Simulation summary

SnPdSc (space group F-43m) | PBEsol | formation energy -0.85 eV per atom
PbMg3Se4 (space group I-42m) | PBEsol | shear modulus (Hill average) 6.40 GPa | Young's modulus (Hill average) 18.29 GPa | elastic constant C11 52.76 GPa | elastic constant C12 39.47 GPa | elastic constant C13 38.98 GPa
LaCo2Al2B (space group P4/mmm) | PBEsol | bulk modulus 124 GPa
H5NCl2 (space group Imm2) | HSE06+BSE | binding energy of the lowest direct exciton 1.191 eV | energy of the lowest bright exciton 5.680 eV | refractive index at 589 nm with excitons 1.685
Zn2Ru2NbHf3 (space group I4mm) | r2SCAN | density 11.78 g/cm³ | mean distance to the nearest neighbour 2.781 Å | lattice constant a 4.546 Å | lattice constant c 13.11 Å | mean distance from Hf to its 8 nearest neighbours 2.808 Å | mean distance from Nb to its 8 nearest neighbours 2.788 Å
γ-CuTi-type AgTi | optB88-vdW | lowest optical phonon at the zone centre (negative if imaginary) 89.03 cm⁻¹
Nb7Ta2 (space group C2/m) | rev-vdW-DF2 | calculated band gap 0.00 eV
KCsTe (space group P4_2/mmc) | PBEsol | hole mass (harmonic mean over directions) 1.645 m_e | shear modulus (Hill average) 4.26 GPa | Young's modulus (Hill average) 11.50 GPa | elastic constant C11 19.02 GPa | elastic constant C12 10.91 GPa